Computed values

According to r2SCAN+rVV10, VRh2 (space group Pnma) has an interfacial adhesion work W<sub>adh</sub> with Cu(111) at the r²SCAN+rVV10 level of 3.62 J m-2, an excess energy per unit area of the interface with copper (111) at the r²SCAN+rVV10 level of 1.20 J m-2 and a r2SCAN+rVV10 wetting ratio with Cu(111) of 0.972.
According to r2SCAN+rVV10, Ti<sub>6</sub>C<sub>5</sub> (space group C2/m) has an interfacial adhesion work W<sub>adh</sub> with Cu(111) at the r²SCAN+rVV10 level of 2.59 J m-2, an excess energy per unit area of the interface with copper (111) at the r²SCAN+rVV10 level of 1.53 J m-2 and a r2SCAN+rVV10 wetting ratio with Cu(111) of 0.695.
At the r2SCAN+rVV10 level, orthorhombic NiGe (space group Pnma) (partner: Cu(111), face: (1 0 0)) shows an interfacial adhesion work W<sub>adh</sub> with Cu(111) at the r²SCAN+rVV10 level of 2.90 J m-2, a r2SCAN+rVV10 wetting ratio with Cu(111) of 0.78 and an excess energy per unit area of the interface with copper (111) at the r²SCAN+rVV10 level of 1.20 J m-2.
At the r2SCAN+rVV10 level, alpha-ThSi2-type LaSi<sub>2</sub> (space group I4<sub>1</sub>/amd) (partner: Cu(111), face: (0 0 1)) shows an interfacial adhesion work W<sub>adh</sub> with Cu(111) at the r²SCAN+rVV10 level of 2.60 J m-2, a r2SCAN+rVV10 wetting ratio with Cu(111) of 0.699 and an excess energy per unit area of the interface with copper (111) at the r²SCAN+rVV10 level of 0.39 J m-2.
At the r2SCAN+rVV10 level, ordered Hf<sub>0.25</sub>Ti<sub>0.75</sub> (space group P6<sub>3</sub>/mmc) (partner: Cu(111)) shows an interfacial adhesion work W<sub>adh</sub> with Cu(111) at the r²SCAN+rVV10 level of 3.62 J m-2, a r2SCAN+rVV10 wetting ratio with Cu(111) of 0.973 and an excess energy per unit area of the interface with copper (111) at the r²SCAN+rVV10 level of 0.58 J m-2.
According to r2SCAN+rVV10, ordered Ni<sub>3</sub>Ge<sub>0.5</sub>Si<sub>0.5</sub> (space group P4/mmm) has an interfacial adhesion work W<sub>adh</sub> with Cu(111) at the r²SCAN+rVV10 level of 3.85 J m-2, an excess energy per unit area of the interface with copper (111) at the r²SCAN+rVV10 level of 0.33 J m-2 and a r2SCAN+rVV10 wetting ratio with Cu(111) of 1.034.